Relaxed structures from a DFT study of Rh2Si (Pnma); Co2Si-type structure, axes b < a < c, in tension along [001]

They can include metastable forms, forms that only their symmetry keeps from distorting, and reference structures, such as a clean host or a free molecule. Many lattices were held, and may come from another functional.

The crystal (Rh2Si), relaxed in r2SCAN with its tensile strain held at 1% and its other strains free:
{"group": "Pnma", "cell": {"a": 5.424, "b": 3.915, "c": 7.433}, "sites": [["Rh", "4c", 0.026, 0.25, 0.8028], ["Rh", "4c", 0.1598, 0.25, 0.4302], ["Si", "4c", 0.2215, 0.25, 0.1063]]}

The crystal (Rh2Si), relaxed in r2SCAN with its tensile strain held at 2.5% and its other strains free:
{"group": "Pnma", "cell": {"a": 5.371, "b": 3.902, "c": 7.543}, "sites": [["Rh", "4c", 0.0246, 0.25, 0.6989], ["Rh", "4c", 0.1617, 0.25, 0.0698], ["Si", "4c", 0.2188, 0.25, 0.394]]}

The crystal (Rh2Si), relaxed in r2SCAN with its tensile strain held at 5% and its other strains free:
{"group": "Pnma", "cell": {"a": 5.306, "b": 3.874, "c": 7.727}, "sites": [["Rh", "4c", 0.0218, 0.25, 0.7009], ["Rh", "4c", 0.1647, 0.25, 0.0691], ["Si", "4c", 0.2164, 0.25, 0.3939]]}

The crystal (Rh2Si), relaxed in r2SCAN with its tensile strain held at 7.5% and its other strains free:
{"group": "Pnma", "cell": {"a": 5.261, "b": 3.84, "c": 7.911}, "sites": [["Rh", "4c", 0.0185, 0.25, 0.7974], ["Rh", "4c", 0.1683, 0.25, 0.4323], ["Si", "4c", 0.2168, 0.25, 0.1069]]}

The crystal (Rh2Si), relaxed in r2SCAN with its tensile strain held at 10% and its other strains free:
{"group": "Pnma", "cell": {"a": 5.23, "b": 3.799, "c": 8.095}, "sites": [["Rh", "4c", 0.0144, 0.25, 0.7049], ["Rh", "4c", 0.1732, 0.25, 0.0654], ["Si", "4c", 0.2203, 0.25, 0.3908]]}

The crystal (Rh2Si), relaxed in r2SCAN with its tensile strain held at 12.5% and its other strains free:
{"group": "Pnma", "cell": {"a": 5.212, "b": 3.75, "c": 8.279}, "sites": [["Rh", "4c", 0.0099, 0.25, 0.7087], ["Rh", "4c", 0.1804, 0.25, 0.0621], ["Si", "4c", 0.2275, 0.25, 0.386]]}

The crystal (Rh2Si), relaxed in r2SCAN with its tensile strain held at 15% and its other strains free:
{"group": "Pnma", "cell": {"a": 5.193, "b": 3.705, "c": 8.463}, "sites": [["Rh", "4c", 0.0056, 0.25, 0.712], ["Rh", "4c", 0.1871, 0.25, 0.0591], ["Si", "4c", 0.2345, 0.25, 0.3823]]}

The crystal (Rh2Si), relaxed in r2SCAN with its tensile strain held at 17.5% and its other strains free:
{"group": "Pnma", "cell": {"a": 5.174, "b": 3.665, "c": 8.647}, "sites": [["Rh", "4c", 0.0012, 0.25, 0.2136], ["Rh", "4c", 0.1915, 0.25, 0.5573], ["Si", "4c", 0.2394, 0.25, 0.8812]]}

The crystal (Rh2Si), relaxed in r2SCAN with its tensile strain held at 22.5% and its other strains free:
{"group": "Pnma", "cell": {"a": 5.137, "b": 3.591, "c": 9.015}, "sites": [["Rh", "4c", 0.0093, 0.75, 0.2861], ["Rh", "4c", 0.1972, 0.25, 0.0562], ["Si", "4c", 0.2472, 0.25, 0.3827]]}

The crystal (Rh2Si), relaxed in r2SCAN with its tensile strain held at 20% and its other strains free:
{"group": "Pnma", "cell": {"a": 5.154, "b": 3.628, "c": 8.831}, "sites": [["Rh", "4c", 0.0039, 0.75, 0.714], ["Rh", "4c", 0.1945, 0.25, 0.9434], ["Si", "4c", 0.2433, 0.25, 0.6182]]}

The crystal (Rh2Si), relaxed in PBEsol with its tensile strain held at 1% and its other strains free:
{"group": "Pnma", "cell": {"a": 5.328, "b": 3.913, "c": 7.475}, "sites": [["Rh", "4c", 0.026, 0.25, 0.7017], ["Rh", "4c", 0.1629, 0.25, 0.0696], ["Si", "4c", 0.215, 0.25, 0.3951]]}

The crystal (Rh2Si), relaxed in PBEsol with its tensile strain held at 2.5% and its other strains free:
{"group": "Pnma", "cell": {"a": 5.29, "b": 3.896, "c": 7.586}, "sites": [["Rh", "4c", 0.0249, 0.25, 0.7028], ["Rh", "4c", 0.1643, 0.25, 0.0692], ["Si", "4c", 0.2132, 0.25, 0.3949]]}

The crystal (Rh2Si), relaxed in PBEsol with its tensile strain held at 5% and its other strains free:
{"group": "Pnma", "cell": {"a": 5.241, "b": 3.863, "c": 7.771}, "sites": [["Rh", "4c", 0.0223, 0.75, 0.7042], ["Rh", "4c", 0.167, 0.75, 0.0682], ["Si", "4c", 0.2122, 0.75, 0.3942]]}

The crystal (Rh2Si), relaxed in PBEsol with its tensile strain held at 7.5% and its other strains free:
{"group": "Pnma", "cell": {"a": 5.206, "b": 3.824, "c": 7.956}, "sites": [["Rh", "4c", 0.0192, 0.25, 0.2061], ["Rh", "4c", 0.1712, 0.25, 0.5663], ["Si", "4c", 0.214, 0.25, 0.8925]]}

The crystal (Rh2Si), relaxed in PBEsol with its tensile strain held at 10% and its other strains free:
{"group": "Pnma", "cell": {"a": 5.18, "b": 3.78, "c": 8.141}, "sites": [["Rh", "4c", 0.0156, 0.25, 0.2091], ["Rh", "4c", 0.1771, 0.25, 0.5634], ["Si", "4c", 0.2186, 0.25, 0.889]]}

The crystal (Rh2Si), relaxed in PBEsol with its tensile strain held at 12.5% and its other strains free:
{"group": "Pnma", "cell": {"a": 5.162, "b": 3.732, "c": 8.326}, "sites": [["Rh", "4c", 0.0121, 0.25, 0.713], ["Rh", "4c", 0.1847, 0.25, 0.06], ["Si", "4c", 0.2259, 0.25, 0.3841]]}

The crystal (Rh2Si), relaxed in PBEsol with its tensile strain held at 15% and its other strains free:
{"group": "Pnma", "cell": {"a": 5.141, "b": 3.69, "c": 8.511}, "sites": [["Rh", "4c", 0.0084, 0.25, 0.7152], ["Rh", "4c", 0.1899, 0.25, 0.0577], ["Si", "4c", 0.2315, 0.25, 0.3818]]}

The crystal (Rh2Si), relaxed in PBEsol with its tensile strain held at 17.5% and its other strains free:
{"group": "Pnma", "cell": {"a": 5.122, "b": 3.65, "c": 8.696}, "sites": [["Rh", "4c", 0.0044, 0.25, 0.2165], ["Rh", "4c", 0.1939, 0.25, 0.5562], ["Si", "4c", 0.2362, 0.25, 0.8809]]}

The crystal (Rh2Si), relaxed in PBEsol with its tensile strain held at 22.5% and its other strains free:
{"group": "Pnma", "cell": {"a": 5.092, "b": 3.569, "c": 9.066}, "sites": [["Rh", "4c", 0.0055, 0.75, 0.7833], ["Rh", "4c", 0.1999, 0.25, 0.5554], ["Si", "4c", 0.2452, 0.25, 0.8819]]}

The crystal (Rh2Si), relaxed in PBEsol with its tensile strain held at 25% and its other strains free:
{"group": "Pnma", "cell": {"a": 5.085, "b": 3.524, "c": 9.251}, "sites": [["Rh", "4c", 0.0108, 0.25, 0.2164], ["Rh", "4c", 0.2028, 0.75, 0.4445], ["Si", "4c", 0.2494, 0.25, 0.6175]]}

The crystal (Rh2Si), relaxed in PBEsol with its tensile strain held at 20% and its other strains free:
{"group": "Pnma", "cell": {"a": 5.105, "b": 3.61, "c": 8.881}, "sites": [["Rh", "4c", 0.0004, 0.25, 0.2832], ["Rh", "4c", 0.1971, 0.75, 0.0556], ["Si", "4c", 0.2406, 0.75, 0.3813]]}

The crystal (Rh2Si), relaxed in RPBE with its tensile strain held at 1% and its other strains free:
{"group": "Pnma", "cell": {"a": 5.494, "b": 3.966, "c": 7.522}, "sites": [["Rh", "4c", 0.0252, 0.25, 0.6968], ["Rh", "4c", 0.1595, 0.25, 0.0703], ["Si", "4c", 0.2216, 0.25, 0.3939]]}

The crystal (Rh2Si), relaxed in RPBE with its tensile strain held at 2.5% and its other strains free:
{"group": "Pnma", "cell": {"a": 5.442, "b": 3.953, "c": 7.634}, "sites": [["Rh", "4c", 0.0239, 0.25, 0.8016], ["Rh", "4c", 0.1612, 0.25, 0.4298], ["Si", "4c", 0.219, 0.25, 0.1059]]}

The crystal (Rh2Si), relaxed in RPBE with its tensile strain held at 5% and its other strains free:
{"group": "Pnma", "cell": {"a": 5.378, "b": 3.924, "c": 7.82}, "sites": [["Rh", "4c", 0.0209, 0.25, 0.7996], ["Rh", "4c", 0.1642, 0.25, 0.4305], ["Si", "4c", 0.2168, 0.25, 0.1061]]}

The crystal (Rh2Si), relaxed in RPBE with its tensile strain held at 7.5% and its other strains free:
{"group": "Pnma", "cell": {"a": 5.333, "b": 3.888, "c": 8.006}, "sites": [["Rh", "4c", 0.0177, 0.25, 0.7976], ["Rh", "4c", 0.1681, 0.25, 0.4321], ["Si", "4c", 0.2173, 0.25, 0.107]]}

The crystal (Rh2Si), relaxed in RPBE with its tensile strain held at 10% and its other strains free:
{"group": "Pnma", "cell": {"a": 5.3, "b": 3.846, "c": 8.192}, "sites": [["Rh", "4c", 0.0137, 0.25, 0.705], ["Rh", "4c", 0.1732, 0.25, 0.0654], ["Si", "4c", 0.2205, 0.25, 0.3906]]}

The crystal (Rh2Si), relaxed in RPBE with its tensile strain held at 12.5% and its other strains free:
{"group": "Pnma", "cell": {"a": 5.28, "b": 3.797, "c": 8.378}, "sites": [["Rh", "4c", 0.0094, 0.25, 0.7912], ["Rh", "4c", 0.1804, 0.25, 0.4381], ["Si", "4c", 0.2273, 0.25, 0.114]]}

The crystal (Rh2Si), relaxed in RPBE with its tensile strain held at 15% and its other strains free:
{"group": "Pnma", "cell": {"a": 5.26, "b": 3.752, "c": 8.564}, "sites": [["Rh", "4c", 0.0054, 0.25, 0.7123], ["Rh", "4c", 0.187, 0.25, 0.0588], ["Si", "4c", 0.2337, 0.25, 0.3826]]}

The crystal (Rh2Si), relaxed in RPBE with its tensile strain held at 17.5% and its other strains free:
{"group": "Pnma", "cell": {"a": 5.239, "b": 3.712, "c": 8.751}, "sites": [["Rh", "4c", 0.0016, 0.25, 0.7143], ["Rh", "4c", 0.1916, 0.25, 0.0566], ["Si", "4c", 0.2383, 0.25, 0.3814]]}

The crystal (Rh2Si), relaxed in RPBE with its tensile strain held at 13.75% and its other strains free:
{"group": "Pnma", "cell": {"a": 5.27, "b": 3.774, "c": 8.471}, "sites": [["Rh", "4c", 0.0074, 0.25, 0.7892], ["Rh", "4c", 0.184, 0.25, 0.4398], ["Si", "4c", 0.2308, 0.25, 0.1161]]}

The crystal (Rh2Si), relaxed in RPBE with its tensile strain held at 22.5% and its other strains free:
{"group": "Pnma", "cell": {"a": 5.204, "b": 3.634, "c": 9.123}, "sites": [["Rh", "4c", 0.0087, 0.75, 0.215], ["Rh", "4c", 0.1978, 0.25, 0.4447], ["Si", "4c", 0.2469, 0.25, 0.1179]]}

The crystal (Rh2Si), relaxed in RPBE with its tensile strain held at 25% and its other strains free:
{"group": "Pnma", "cell": {"a": 5.192, "b": 3.592, "c": 9.309}, "sites": [["Rh", "4c", 0.0138, 0.75, 0.2149], ["Rh", "4c", 0.2005, 0.25, 0.445], ["Si", "4c", 0.2486, 0.75, 0.6172]]}

The crystal (Rh2Si), relaxed in RPBE with its tensile strain held at 20% and its other strains free:
{"group": "Pnma", "cell": {"a": 5.22, "b": 3.673, "c": 8.937}, "sites": [["Rh", "4c", 0.0036, 0.75, 0.285], ["Rh", "4c", 0.195, 0.25, 0.0558], ["Si", "4c", 0.2427, 0.25, 0.3815]]}
